r2SCAN gives ordered ScAs₀.₇₅P₀.₂₅ (Cmmm, No. 65) a CIE L* of 70, a redness (a*) of 0.00, a colour coordinate b* of 2 and a chroma in the CIE L*a*b* colour space of 2. r2SCAN gives LiTbGe (P6̄2m, No. 189) a CIE L* of 76, a redness (a*) of 1, a colour coordinate b* of -3 and a chroma in the CIE L*a*b* colour space of 3. r2SCAN predicts that Hf₃Zr₂NbN₆ (C2/m, No. 12) has a CIE L* of 92, a redness (a*) of -1, a colour coordinate b* of 7 and a chroma in the CIE L*a*b* colour space of 7. r2SCAN predicts that NiAl₆Ge₂ (P6̄2m, No. 189) has a CIE L* of 86, a redness (a*) of 1, a colour coordinate b* of -1 and a chroma in the CIE L*a*b* colour space of 2. r2SCAN+rVV10 predicts that Sr₂Pd₂Bi (Immm, No. 71) has a CIE L* of 76, a redness (a*) of -5, a colour coordinate b* of 9 and a chroma in the CIE L*a*b* colour space of 10. r2SCAN predicts that La3IrPt2Zn3 (P-62m) has a CIE L* of 74, a redness (a*) of 12, a colour coordinate b* of 4 and a chroma in the CIE L*a*b* colour space of 12. r2SCAN gives Zr4Ga5Al (P4/m) a CIE L* of 77, a redness (a*) of -1, a colour coordinate b* of 1 and a chroma in the CIE L*a*b* colour space of 2. r2SCAN gives YMgSe2 (R3m) a CIE L* of 62, a redness (a*) of -6, a colour coordinate b* of 11 and a chroma in the CIE L*a*b* colour space of 13.